crystal	space group	functional	result
Cu1 F6 Li1 Sc1	P42nm, no. 102	r²SCAN	energy above hull 30 meV/atom; cohesive energy 4.82 eV/atom; density 3.70 g/cm³
Hg1 I2 Pb2 S2	C2/m, no. 12	r2SCAN+rVV10	nearest neighbours (Hg–S) 2.34 Å; nearest neighbours (Pb–S) 2.80 Å; nearest neighbours (Pb–I) 3.46 Å
Au4 Pu3 Zn2	C2/m, no. 12	r²SCAN	sizes of spin moments (with spin-orbit coupling, Pu) 4.80 μB
MgRhPt6	P4/mmm	r²SCAN	field gradient Vzz (Mg) -0.19 ×10²¹ V/m²; field gradient's asymmetry (Mg) 0.00; quadrupole coupling size (Mg) 0.935 MHz; highest NQR line (Mg) 0.280 MHz; field gradient Vzz (Rh) 4.16 ×10²¹ V/m²; field gradient's asymmetry (Rh) 0.00
Cs2NaTiF6	C2/m	r2SCAN+U	formation energy -3.37 eV/atom
Mg2ZnAl2	C2/c	r²SCAN	field gradient Vzz (Mg) -0.58 ×10²¹ V/m²; field gradient's asymmetry (Mg) 0.49; quadrupole coupling size (Mg) 2.80 MHz; highest NQR line (Mg) 0.805 MHz; field gradient Vzz (Zn) 3.03 ×10²¹ V/m²; field gradient's asymmetry (Zn) 0.30
In4 Na2 Pd1 Pt1	Amm2, no. 38	r²SCAN	formation energy -0.47 eV/atom
Ba2 Np1 Rb3 Te6	C2/m, no. 12	r2SCAN+rVV10	net magnetic moment 0.00 μB/atom
Bi1 Pb2 Rb2 Sb1	P3m1, no. 156	r2SCAN+rVV10	distance to the next valence band 0.29 eV
Ni1 Pd1 Pt1 Zn1	I-4m2, no. 119	r²SCAN	permittivity at 633 nm (ε1) -3.7; permittivity at 633 nm (ε2) 28
RbBa2Mn2F11	I4/mmm	HSE06	calculated least direct gap 3.75 eV
I4 K2 O20 U3	P-1, no. 2	r²SCAN	nearest neighbours (I–O) 1.79 Å; nearest neighbours (U–O) 1.80 Å; nearest neighbours (K–O) 2.72 Å